{"compound": "Cl12KMn5", "space_group": "No. 11", "method": "hybrid DFT (HSE06)", "largest sphere-integrated Mn moment magnitude [Bohr magnetons]": 4.52}
{"compound": "AuF6Pd", "space_group": "No. 2", "method": "DFT (r2SCAN)", "average Pd Bader charge [e]": 1.86, "average Au Bader charge [e]": 1.38, "average F Bader charge [e]": -0.54}
{"compound": "AgF5Ti", "space_group": "No. 15", "method": "DFT (r2SCAN)", "C11 [GPa]": 52.3, "C12 [GPa]": -7.3, "C13 [GPa]": 24.1, "C22 [GPa]": 50.3, "C23 [GPa]": -15.2, "C33 [GPa]": 90.2}
{"compound": "Na2PmS4Sm", "space_group": "No. 10", "method": "r2SCAN shifted to the HSE06 gap", "remark": "4f levels left out", "direct-transition absorption onset at α = 1 × 10⁴ cm⁻¹ [eV]": 3.72, "calculated absorption onset energy minus bandgap [eV]": 0.63, "direct-transition absorption onset at α = 10 × 10⁴ cm⁻¹ [eV]": 3.79, "α at 589 nm (direct transitions only) [per μm]": 0.00, "η_max of an ideal 0.5 μm thick solar cell (direct transitions only) [%]": 0.4}
{"compound": "BaGeTeO6", "space_group": "P-31c", "method": "hybrid DFT (HSE06)", "calculated E_gap [eV]": 5.0}
{"compound": "AgMg3Pd2Y3", "space_group": "No. 189", "method": "DFT (r2SCAN)", "DOS at the Fermi level [per eV per atom]": 0.80}
{"compound": "MgRh5Sc4", "space_group": "No. 123", "method": "DFT (r2SCAN)", "number of 3d electrons per scandium atom in filled states": 1.8, "barycentre of the filled part of the Sc 3d band referenced to the Fermi energy [eV]": -2.52, "number of 4d electrons per rhodium atom in filled states": 8.5, "barycentre of the filled part of the Rh 4d band referenced to the Fermi energy [eV]": -2.60}
{"compound": "AgBiBr4", "space_group": "No. 10", "method": "r2SCAN+rVV10", "electron effective mass parallel to the layers [m0]": 0.45, "electron DOS effective mass [m0]": 0.69, "300 K effective density of conduction-band states NC [per cm³]": 1.5e+19, "ΔE to next CB [eV]": 1.04, "hole mass [m0]": 2.0, "effective hole mass in the layer plane [m0]": 1.9}
{"compound": "Cu2MnO4", "space_group": "No. 141", "method": "r2SCAN+U", "average Cu Bader charge [e]": 1.27, "average Mn Bader charge [e]": 1.65, "average O Bader charge [e]": -1.05}
{"compound": "InPt3Sn2Y3", "space_group": "No. 38", "method": "DFT (r2SCAN)", "L*": 75, "CIE a*": 3, "b* value": 1, "C*ab": 3}
{"compound": "AgBaSTe2Y", "space_group": "No. 63", "method": "r2SCAN+rVV10", "abs(CQ) for S [MHz]": 6.99, "highest pure quadrupole resonance frequency of sulfur [MHz]": 3.65}
{"compound": "Bi4CoS7", "space_group": "No. 12", "method": "DFT (r2SCAN)", "splitting between the top valence band and the next same-spin band [eV]": 0.25}
{"compound": "BaSr2Au2", "space_group": "P21/m", "method": "DFT (r2SCAN)", "shear modulus G [GPa]": 12.2, "modulus of elasticity [GPa]": 32.1, "lateral contraction ratio ν": 0.31, "crystal density [g cm⁻³]": 6.48, "bulk modulus of elasticity [GPa]": 27.7, "universal elastic anisotropy index": 0.76}
{"compound": "AgBa2Ga3Pt4", "space_group": "No. 115", "method": "DFT (r2SCAN)", "5d-projected local density of states at the Fermi level per eV per barium atom": 0.37, "5d-projected local density of states at the Fermi level per eV per platinum atom": 0.28, "4d-projected local density of states at the Fermi level per eV per silver atom": 0.051, "4s-projected local density of states at the Fermi level per eV per gallium atom": 0.085, "4p-projected local density of states at the Fermi level per eV per gallium atom": 0.49}
{"compound": "RhSb4SnZr10", "space_group": "No. 97", "method": "DFT (r2SCAN)", "nearest-neighbour Rh–Sn distance [Å]": 2.79, "shortest Zr–Zr distance [Å]": 2.79, "nearest-neighbour Zr–Rh distance [Å]": 2.91, "nearest-neighbour Zr–Sb distance [Å]": 2.93}
{"compound": "Ce2CsCuS4", "space_group": "No. 63", "method": "r2SCAN+rVV10", "effective mass of electrons [m0]": 1.20}
{"compound": "Au4Y3", "space_group": "No. 148", "method": "DFT (r2SCAN)", "density of states at the Fermi level with spin-orbit coupling [per eV per atom]": 0.48}
{"compound": "Ba2FeO6Sn", "space_group": "No. 123", "method": "hybrid DFT (HSE06)", "calculated E_gap [eV]": 0.0}
{"compound": "As4CrLa2Pd3", "space_group": "No. 115", "method": "DFT (r2SCAN)", "abs(CQ) for Cr [MHz]": 2.34, "highest pure quadrupole resonance frequency of chromium [MHz]": 1.17}
{"compound": "RbKOsF6", "space_group": "P312", "method": "r2SCAN shifted to the HSE06 gap", "ordinary-ray index of refraction at a wavelength of 589 nm": 1.46, "nc(589 nm)": 1.44}
{"compound": "SbTe2Y3", "space_group": "No. 164", "method": "r2SCAN+rVV10", "bulk modulus B [GPa]": 67}
{"compound": "CaTaRu2", "space_group": "P4/mmm", "method": "DFT (r2SCAN)", "volume [Å3/atom]": 18}
{"compound": "K3Pb2S6Ta", "space_group": "No. 12", "method": "r2SCAN+rVV10", "formation energy per atom [eV per atom]": -1.2}
{"compound": "FNSr2", "space_group": "No. 166", "method": "DFT (r2SCAN)", "electron DOS effective mass [m0]": 0.38, "300 K effective density of conduction-band states NC [per cm³]": 5.9e+18, "ΔE to next CB [eV]": 2.83, "hole mass [m0]": 6.5, "valence-band density-of-states effective mass [m0]": 22, "valence band effective density of states Nv at 300 K [per cm³]": 2.6e+21}
{"compound": "Al2FeS4", "space_group": "No. 121", "method": "hybrid DFT (HSE06)", "calculated smallest direct gap [eV]": 3.44}
{"compound": "CTe5Zr4", "space_group": "No. 12", "method": "r2SCAN+rVV10", "barycentre of the filled part of the Te 5p band referenced to the Fermi energy [eV]": -2.70}
{"compound": "ordered MgIn2.5Ga0.5", "space_group": "No. 63", "method": "DFT (r2SCAN)", "ε′(633 nm)": -39, "imaginary permittivity ε″ at 633 nm": 22}
{"compound": "Au2IrLa5", "space_group": "No. 55", "method": "DFT (r2SCAN)", "reflectivity (450 nm) [%]": 41, "reflectivity (550 nm) [%]": 61, "reflectivity (633 nm) [%]": 62, "reflectivity (650 nm) [%]": 63}
{"compound": "BeH5LiMg", "space_group": "No. 15", "method": "DFT (r2SCAN)", "effective mass of electrons [m0]": 0.51}
{"compound": "C14H18O3", "space_group": "No. 4", "method": "r2SCAN+rVV10", "average C Bader charge [e]": 0.21, "average H Bader charge [e]": 0.04, "average O Bader charge [e]": -1.18}
{"compound": "K2Ni(CO3)2·4H2O", "space_group": "No. 14", "method": "r2SCAN+U+rVV10", "average K Bader charge [e]": 0.88, "average Ni Bader charge [e]": 1.40, "average H Bader charge [e]": 0.64, "average C Bader charge [e]": 2.35, "average O Bader charge [e]": -1.30}
{"compound": "PtAgAu", "space_group": "C2/m", "method": "DFT (r2SCAN)", "density of states at the Fermi level with spin-orbit coupling [per eV per atom]": 0.39}